First-principles data

Task: estimate the r2SCAN meta-GGA result for the substitutional-interstitial Si-N pair (Si on the Mo site) in cubic Mo (Im-3m) (108-site supercell, pair distance 1.76 Å, no shared host neighbors, N coordinated to 5 Mo).
Answer: shortest nitrogen-molybdenum distance 2.01 angstrom